Simulation summary

formula	case	method	remark	H projectile depth at deepest penetration (from the topmost host atom, positive downward) [angstrom]	projectile–F distance of closest approach [angstrom]	projectile–H distance of closest approach [angstrom]	projectile–N distance of closest approach [angstrom]	projectile–Si distance of closest approach [angstrom]
restructured amorphous Si₃N₄ with fluorine and NH	one impact of a neutral 5 eV H atom, normal incidence, aimed 0.1 Å from the highest Si atom, on a line passing 0.69 Å from an F 0.6 Å above the top and 0.10 Å from an Si 0.8 Å below the top, slab at 0 K	r2SCAN molecular dynamics	one trajectory, not a mean; a learned potential made the glass	-0.46	0.93	1.51	1.56	1.76